compound  symmetry  system  method  remark  result
(101)-oriented α-cristobalite SiO2 with a single-silanol surface concentration of 4.9 × 10¹⁴ cm⁻²  -  Cu atom (in C5H12CuNO; bonded to O and N, and to 2 O of the surface) of the adsorbed product of the step O-H* + Cu(dmap)2 → O-Cu(dmap)* + Hdmap (dmap = 1-dimethylamino-2-propoxo), surface coverage 0.61 nm⁻²  r2SCAN on r2SCAN+rVV10 geometries  the product may have lower forms  Bader charge of Cu (ground state) 1.10 e; Bader charge of Cu (with the core hole, counting its charge) 1.38 e; local spin moment of Cu (ground state) 0.61 μB; local spin moment of Cu (with the core hole) 0.04 μB; adsorbate's gain of Bader electrons with the core hole (which overstates the charge transfer) 0.31
m-HfO2  -  defect pair of Zr replacing Hf and an interstitial Cu atom, charge -1, atom: Cu with 4 O at 1.95 to 2.38 Å, 4 Hf at 2.54 to 2.81 Å and 1 Zr at 2.58 Å, part of the defect  DFT (r2SCAN)  -  Bader charge of Cu (ground state) 0.01 e
Pd2Si  No. 189  Cu diffusing interstitially  DFT (r2SCAN)  -  Bader charge of Cu (in the lowest state) 0.04 e; magnetic moment of Cu (in the lowest state) 0 μB; relaxation volume (in the lowest state) 13.4 Å³; shortest Cu-Si distance (in the lowest state) 2.39 Å; shortest Cu-Pd distance (in the lowest state) 2.48 Å
clean Cu2O(111)  -  surface Cu atom (bonded to O, and to F of the adsorbate; 1.1 Å below the adsorbate-free surface's top heavy atom; one of 4 alike) beside reacted NF3 (split into NO (with O from the slab, with no bond to the surface) and 3 × F (on Cu)), surface coverage 0.81 nm⁻²  r2SCAN on r2SCAN+rVV10 geometries  another termination may be more stable; the surface is metastable, as it has a lower form; includes a rearrangement of the slab; other products may be lower  Bader charge of Cu (ground state) 0.55 e; range of the initial-state Cu 2p3/2 shifts over the like atoms (highest less lowest) 0.48 eV
bare Cu(100) slab  -  surface Cu atom (bonded to 8 Cu, and to As of the adsorbate; 0.1 Å above the adsorbate-free surface's top heavy atom) beside intact adsorbed AsH3, surface coverage 0.99 nm⁻²  r2SCAN on r2SCAN+rVV10 geometries  -  Bader charge of Cu (ground state) 0.03 e; Bader charge of Cu (with the core hole, counting its charge) 0.53 e